When a-Ge$_{47}$S$_{36}$Te$_{17}$ is calculated with r2SCAN+rVV10 (remark: a learned potential made the glass), the density ρ is 4.261 g/cm³, the Young's modulus is 30.0 GPa, the mean coordination number is 2.94, the average bond length d$_{avg}$ is 2.462 angstrom and the formation energy relative to the pure elements is -0.105 eV per atom. When a-As$_{30}$Se$_{70}$ is calculated with r2SCAN+rVV10 (remark: a learned potential made the glass), the density ρ is 4.374 g/cm³, the Young's modulus is 14.4 GPa, the mean coordination number is 2.30, the average bond length d$_{avg}$ is 2.414 angstrom and the formation energy relative to the pure elements is -0.00425 eV per atom. We ran DFT (r2SCAN) on amorphous 79ZnO–21GeO$_{2}$ (mol%) (remark: a learned potential made the glass) and found that its low-frequency dielectric constant is 11.7. When amorphous As24Sb22Ga11.5S42.5 is calculated with hybrid DFT (HSE06) (remark: a learned potential made the glass), the theoretical band gap excluding tail states is 1.91 eV.